Computed values

electrochemical reduction of [Au(OH)₂(H₂O)₂]⁺(aq) by 2 e⁻ to give [Au(OH)₂]⁻(aq) with loss of 2 H₂O
functional: r2SCAN-D4/SMD//B3LYP-D4 with no outer waters and a literature proton hydration energy
remark: the same calculation in ωB97M-V/SMD missed its lab check; the method's mean absolute error on like measurements is 0.26 V
standard-state reduction potential referenced to SHE: 0.94 V

aqueous half-reaction [Fe(C2H3N3)(H2O)5]³⁺ + e⁻ ⇌ [Fe(C2H3N3)(H2O)5]²⁺, ligand, in any protonation state: 1,2,4-triazole
functional: ωB97M-V/C-PCM//B3LYP-D4 with no outer waters and a literature proton hydration energy
remark: the same calculation in ωB97M-V/SMD missed its lab check
standard-state reduction potential referenced to SHE: 2.38 V